Formula  System  Functional  Remark  Stable charge with the Fermi level at the VBM of amorphous InGa3Zn2O8 [e]  Stable charge with the Fermi level at the CBM of amorphous InGa3Zn2O8 [e]
a Ga vacancy with added 2 H near the interface of amorphous Al2O3 on amorphous InGa3Zn2O8  2.2 Å into the amorphous InGa3Zn2O8 from interface 1  HSE06  one site in one model; shallow levels aren't counted; includes a wider rearrangement of the stack  3  -1
V_O with 2 added H near the a-HfO2/a-InGa3Zn2O8 interface  distance from interface 2 into the amorphous HfO2: 0.1 Å  TASK  one site in one model; shallow levels aren't counted; the passivant doesn't stay bonded at the defect; includes a wider rearrangement of the stack  4  2